[revPBE] Zn5MgS6 (No. 156): formation energy = -0.85 eV/atom
[revPBE+D3(BJ)] SnGeO2S2 (No. 65), at 8 GPa: atomic volume = 14.5 Å³ per atom
[r²SCAN] PdPt3GeSi3 (No. 6), +0.5% biaxial strain in the (010) plane: longest Pd bond length in the first coordination shell = 3.005 angstrom, strain perpendicular to the (010) plane = -0.565 %
[PET-MAD-S 1.6 (machine-learned potential)] ZnSnSeTe (No. 123): formation energy = -0.31 eV/atom
[GGA-PBEsol] CSi3 (No. 160), +2.4% biaxial strain in the (0001) plane, other dimensions held: average DOS within approximately ±0.2 eV of the Fermi level = 0.207 states/eV per atom, mean carrier speed at the Fermi energy = 6.919 10⁵ m/s, mean in-plane stress σ∥ (positive = tensile) = 3.706 GPa
[DFT-LDA] Mo2C (Pbcn), +1% biaxial strain in the (001) plane, other dimensions held: mean NN distance = 2.081 angstrom, shortest C–neighbor distance in the first coordination shell = 2.081 angstrom, longest C bond length in the first coordination shell = 2.115 angstrom
[GGA-PBEsol] PtAuSn8 (C222): average DOS within approximately ±0.2 eV of the Fermi level = 0.416 states/eV per atom
[r²SCAN] HfAl2BaO6 (No. 123): theoretical minimum vertical band gap = 2.984 eV
[PET-MAD-S 1.6 (machine-learned potential)] Al4PAs2Sb (No. 6): minimum optical phonon frequency ω_min at the Γ point (imaginary modes negative) = 72.02 cm^-1
[SCAN] InScN2 (No. 25), -0.75% biaxial strain in the (001) plane: conduction-band effective mass = 0.38 m0
[PET-MAD-S 1.6 (machine-learned potential)] Nb4Ta2AsP5 (No. 8): minimum optical phonon frequency ω_min at the Γ point (imaginary modes negative) = 103.7 cm^-1
[GGA-PBEsol] Y2Sc3N5 (No. 166): minimum optical phonon frequency ω_min at the Γ point (imaginary modes negative) = 102.3 cm^-1